Simulation summary

near-interface Fe_Ga in an a-HfO<sub>2</sub>/a-InGaZnO<sub>4</sub> stack, 2.9 Å into the amorphous InGaZnO4 from interface 1; HSE06 (remark: one site in one model); defect level (+1/0) above E<sub>V</sub> of a-InGaZnO<sub>4</sub>: 1.28 eV
N_O-H complex near the a-SiO<sub>2</sub>/a-InGaZnO<sub>4</sub> interface, 1.1 Å into the amorphous InGaZnO4 from interface 2; HISS (remark: one site in one model; a metastable level in HSE06; the passivant doesn't stay bonded at the defect; includes a wider rearrangement of the stack; an unsure charge correction; its depth differs with its charge; the same calculation in HSE06 missed its lab check); defect level (+6/+5) above E<sub>V</sub> of a-InGaZnO<sub>4</sub>: 1.82 eV
N on O's site near the interface of amorphous Al2O3 on amorphous InGaZnO4, 0.6 Å into the amorphous InGaZnO4 from interface 2; HISS (remark: one site in one model; a metastable level in HSE06; includes a wider rearrangement of the stack; an unsure charge correction; its depth differs with its charge; the same calculation in HSE06 missed its lab check); defect level (+5/+4) above E<sub>V</sub> of a-InGaZnO<sub>4</sub>: 2.23 eV